Simulation summary

Q: What does DFT-r2SCAN give for an O atom (neighbours Zn at 1.92 Å (which has 4 O), Zn at 2.08 Å (4 O), In at 2.16 Å (5 O), In at 2.28 Å (5 O); 3.24 Å from the defect) at an O vacancy (charge +2; the missing O was bonded to 1 In, 1 Ga and 1 Zn; nearest metals In at 2.6 Å, Zn at 2.7 Å, Zn at 2.8 Å, Ga at 2.9 Å and In at 3.1 Å) in melt-quenched amorphous InGaZnO₄ (quench rate 270 K/ps) (remark: not checked against measurements; a learned potential made the glass; includes a lasting rearrangement of the glass; without the cell's charged background, about 0.2 eV higher per unit of positive charge; with the core hole its sign may differ)?
A: The initial-state O 1s binding-energy shift (relative to its element's mean in the defect-free film) is 0.33 eV and the initial-state O 1s binding-energy shift (relative to the same atom without the defect) is 0.52 eV.